Computed values

CHF<sub>3</sub> on GaN(0001) with 75% of top Ga sites capped by OH and 25% by H<sub>2</sub>O, molecular adsorption, coverage 0.95 nm⁻² / r2SCAN+rVV10 (remark: the slab has an unscreened polarization field; the surface is metastable, as it has a lower form) / shortest nonbonded distance from adsorbate H to surface O: 2.13 Å / largest change in C-F bond length on adsorption: 0.018 Å / largest change in C-H bond length on adsorption: -0.001 Å